At the LC-ωPBE-D3(BJ)/SMD//B3LYP-D4 level, the aqueous oxidation of the Si-H bond of Si-H at a corner of a ten-atom cage cut from silicon and capped with H, as on a (111) face (a cluster model of silicon) by peracetic acid (3 further explicit waters, etchant at 1 mol/L, one-step oxidation) (remark: this method missed its lab check) shows a complexation free energy at 25 °C (reactant complex minus separated reactants) of 19.4 kJ/mol, a Gibbs free energy of activation relative to the separated reactants at 25 °C (Si–O and H–O forming, Si–H and O–O breaking, 4 H transferred) of 156.8 kJ/mol and a Gibbs free energy change from the separated reactants to the product complex at 25 °C of -382.0 kJ/mol.